Computed values

We ran PW6B95-D3(BJ)//ωB97X-D3(BJ) on the product complex for the gas-phase ligand-exchange reaction BBr$_3$ + Al(C$_2$H$_5$)$_3$ → BBr$_2$CH$_2$CH$_3$ + Al(C$_2$H$_5$)$_2$Br (calculated as a singlet) (remark: not checked against measurements) and found that its ΔH_298 with respect to the isolated reactants is -192.5 kJ/mol.
We ran PBE0-D3(BJ)//ωB97X-D3(BJ) on the post-reaction complex of the gas-phase ligand exchange NbBr$_5$ + Al(N(CH$_3$)$_2$)3 → Nb(N(CH$_3$)$_2$)Br$_4$ + Al(N(CH$_3$)$_2$)2Br (calculated as a singlet) (remark: not checked against measurements) and found that its ΔH_298 with respect to the isolated reactants is -150.7 kJ/mol.
When the product complex of the gas-phase ligand exchange Al(CH3)2Cl + Al(N(CH3)2)3 → Al(N(CH3)2)(CH3)Cl + Al(N(CH3)2)2(CH3) (calculated as a singlet) is calculated with ωB97M-V//ωB97X-D3(BJ) (remark: not checked against measurements), the ΔH_298 with respect to the isolated reactants is -252.9 kJ/mol.
We ran PW6B95-D3(BJ)//ωB97X-D3(BJ) on the encounter complex in the gas-phase protolytic reaction of Mo(OH)$_3$F$_3$ with H$_2$O yielding Mo(OH)$_4$F$_2$ and HF (calculated as a singlet) (remark: not checked against measurements) and found that its ΔH_298 with respect to the isolated reactants is -44.4 kJ/mol.
We ran r2SCAN-D4//ωB97X-D3(BJ) on an intermediate in the gas-phase ligand-exchange reaction ScBr$_3$ + SiH$_2$Cl$_2$ → ScHBr$_2$ + SiHBrCl$_2$ (singlet spin state, old bonds retained alongside the new) (remark: not checked against measurements) and found that its ΔH_298 with respect to the isolated reactants is 41.2 kJ/mol.
When the product complex of the gas-phase abstraction Ru(C6H6)(chd) + O → Ru(cyclo[CH2CHCHCHCHCH])(C6H6) + OH (triplet; chd: 1,3-cyclohexadiene) is calculated with ωB97M-V//ωB97X-D3(BJ) (remark: not checked against measurements), the ΔH_298 with respect to the isolated reactants is -266.5 kJ/mol.
When the reactant complex of the gas-phase ligand exchange InF3 + SiH2Cl2 → InHF2 + SiHCl2F (singlet) is calculated with ωB97M-V//ωB97X-D3(BJ) (remark: not checked against measurements), the ΔH_298 with respect to the isolated reactants is -60.7 kJ/mol.
We ran PBE0-D3(BJ)//ωB97X-D3(BJ) on the pre-reaction complex of the gas-phase ligand exchange WH$_2$(O)F$_2$ + SiH$_4$ → WH$_3$(O)F + SiH$_3$F (calculated as a singlet) (remark: not checked against measurements) and found that its ΔH_298 with respect to the isolated reactants is -7.4 kJ/mol.
When the reactant complex of the gas-phase protolysis Rh(OH)2F4 + H2O → Rh(OH)3F3 + HF (quartet) is calculated with PBE0-D3(BJ)//ωB97X-D3(BJ) (remark: not checked against measurements), the ΔH_298 with respect to the isolated reactants is -50.3 kJ/mol.
We ran PW6B95-D3(BJ)//ωB97X-D3(BJ) (ωB97X-V for some structures) on an intermediate of the gas-phase ligand exchange MoOF4 + Al(C2H5)3 → MoO(C2H5)F3 + Al(C2H5)2F (singlet, with both the old and the new bonds) (remark: not checked against measurements) and found that its ΔH_298 with respect to the isolated reactants is -75.2 kJ/mol.